Calculated properties

Formula & Symmetry & Theory & Formation energy referenced to the P42/mnm phases of AlP and GaP [meV/atom] \\
\hline
ordered Al0.75Ga0.25P & Amm2 & GFN1-xTB (tight binding) & -32.31 \\
ordered Al0.5Ga0.5P & Pmn21 & PBEsol+D3(BJ) & 3.242 \\